Calculated properties

Crystal	Symmetry	System	Theory	Remark	Result
In3AlAs4	P-43m	B on Al's site, an ordered alloy	r2SCAN+rVV10	-	Bader charge of the B atom in charge state 0 0.26 e
ordered In0.125Al0.875N	Cm	boron at an interstitial site, an ordered alloy	r²SCAN	this charge state isn't settled	Bader charge of the B atom in charge state -1 -0.56 e
normal spinel MgAl2O4	-	substitutional boron on the oxygen site	r²SCAN	this charge state isn't settled	Bader charge of the B atom in charge state +5 2.41 e; Bader charge of the B atom in charge state +3 0.82 e; Bader charge of the B atom in charge state +2 0.09 e; Bader charge of the B atom in charge state 0 -1.59 e; Bader charge of the B atom in charge state -1 -2.24 e; Bader charge of the B atom in charge state -2 -2.87 e
ordered Ge0.25Si0.75	P-4m2	substitutional boron on the germanium site, an ordered alloy	r²SCAN	may be far off, from a poor partition	Bader charge of the B atom in charge state -1 -1.50 e
ordered GeSe0.75S0.25	P-1	substitutional boron on the selenium site, an ordered alloy, on the 2i site with 3 Ge neighbours at a mean 2.56 Å	r2SCAN+rVV10	this charge state isn't settled	Bader charge of the B atom in charge state +3 0.03 e; Bader charge of the B atom in charge state +1 -0.20 e; Bader charge of the B atom in charge state -1 -0.58 e; Bader charge of the B atom in charge state -3 -0.74 e
α-Ga2O3	-	substitutional boron on the gallium site	r²SCAN	this charge state isn't settled	Bader charge of the B atom in charge state +4 2.43 e; Bader charge of the B atom in charge state +3 2.43 e; Bader charge of the B atom in charge state 0 2.42 e
1T-HfS2	-	boron at an interstitial site	r2SCAN+rVV10	the guest may have taken a host atom's site	Bader charge of the B atom in charge state +3 1.76 e
2H-MoSe2	-	substitutional boron on the selenium site	r2SCAN+rVV10	-	Bader charge of the B atom in charge state 0 -0.38 e; Bader charge of the B atom in charge state -1 -0.40 e
alpha-GeSe	Pnma	B on Ge's site	r2SCAN+rVV10	-	Bader charge of the B atom in charge state +1 0.92 e; Bader charge of the B atom in charge state -1 0.41 e
zinc-blende GaSb	F-43m	B on Ga's site	r2SCAN+rVV10	-	Bader charge of the B atom in charge state 0 -0.32 e
YAG (Y3Al5O12)	-	substitutional boron on the aluminum site, on the 24d site with 4 O neighbours at a mean 1.77 Å	r²SCAN	-	Bader charge of the B atom in charge state 0 2.41 e
2H-WSe2	-	substitutional boron on the tungsten site	r2SCAN+rVV10	this charge state isn't settled	Bader charge of the B atom in charge state 0 0.78 e; Bader charge of the B atom in charge state -1 0.76 e
clean GaN(10-10)	-	neutral B atom on Ga's site, 1.32 nm² cell	r2SCAN+rVV10	-	Bader charge of the B atom (in the top atomic layer) 2.22 e; Bader charge of the B atom (in the second atomic layer) 2.24 e; Bader charge of the B atom (in the third atomic layer) 2.19 e; Bader charge of the B atom (in the fourth atomic layer) 2.20 e; Bader charge of the B atom (in the sixth atomic layer) 2.20 e
rhombohedral YOF	R-3m	interstitial B	r²SCAN	-	Bader charge of the B atom in charge state +3 2.37 e; Bader charge of the B atom in charge state +1 0.97 e; Bader charge of the B atom in charge state 0 0.52 e; Bader charge of the B atom in charge state -1 -0.20 e; Bader charge of the B atom in charge state -2 -0.61 e; Bader charge of the B atom in charge state -3 -1.01 e
YAl3N4	Cm	interstitial B, an ordered alloy	r²SCAN	the guest may have taken a host atom's site	Bader charge of the B atom in charge state +3 2.18 e
4H-SiC	-	substitutional boron on the carbon site, on the 2a site with 4 Si neighbours at a mean 1.89 Å	r²SCAN	-	Bader charge of the B atom in charge state 0 -2.67 e; Bader charge of the B atom in charge state -1 -2.94 e
rhombohedral BaTiO3	R3m	boron at an interstitial site	r²SCAN	-	Bader charge of the B atom in charge state +3 2.37 e
cubic Sc2O3	-	boron at an interstitial site	r²SCAN	-	Bader charge of the B atom in charge state +3 2.41 e; Bader charge of the B atom in charge state +1 1.07 e; Bader charge of the B atom in charge state 0 0.65 e; Bader charge of the B atom in charge state -1 0.27 e
AlAs	-	substitutional boron on the arsenic site	r²SCAN	-	Bader charge of the B atom in charge state 0 -2.48 e; Bader charge of the B atom in charge state -2 -3.02 e
AlSb	-	boron at an interstitial site	r2SCAN+rVV10	the guest may have taken a host atom's site	Bader charge of the B atom in charge state +1 -0.42 e
HfO2	Pca21	substitutional boron on the oxygen site, on the 4a site with 3 Hf + 1 O neighbours at a mean 2.21 Å	r²SCAN	-	Bader charge of the B atom in charge state +5 2.41 e; Bader charge of the B atom in charge state +3 1.13 e; Bader charge of the B atom in charge state +2 0.57 e; Bader charge of the B atom in charge state +1 0.10 e; Bader charge of the B atom in charge state 0 -0.53 e; Bader charge of the B atom in charge state -1 -0.88 e
molybdenite (MoS2)	P63/mmc	boron at an interstitial site	r2SCAN+rVV10	-	Bader charge of the B atom in charge state +3 1.34 e; Bader charge of the B atom in charge state +2 1.30 e; Bader charge of the B atom in charge state +1 1.25 e; Bader charge of the B atom in charge state -1 0.40 e; Bader charge of the B atom in charge state -2 0.29 e
cubic SrTiO3	Pm-3m	substitutional boron on the oxygen site	r²SCAN	-	Bader charge of the B atom in charge state +5 2.37 e
α-GeTe	R3m	substitutional boron on the germanium site	r2SCAN+rVV10	-	Bader charge of the B atom in charge state +1 0.01 e; Bader charge of the B atom in charge state 0 -0.05 e; Bader charge of the B atom in charge state -1 -0.12 e